## SiO₂(101) (α-cristobalite, single SiOH: 4.9 nm⁻²), C atom (in C9H17HfN2; bonded to H, 2 C and Hf; one of 5 alike) of the adsorbed product of the step O-H* + HfCp(NMe2)3 → O-Hf(C5H5)(NMe2)2* + HNMe2, coverage 0.61 per nm²
r2SCAN ΔSCF on r2SCAN+rVV10 geometries results
remark: not checked against measurements; the product may have lower forms
C 1s binding energy shift relative to C bonded to H, 2 C and Hf in gas-phase HfCp(NMe2)3: 0.35 eV
initial-state part of the C 1s shift (relative to C bonded to H, 2 C and Hf in gaseous HfCp(NMe2)3): 0.83 eV
final-state (screening) part of the C 1s shift (relative to C bonded to H, 2 C and Hf in gaseous HfCp(NMe2)3): -0.48 eV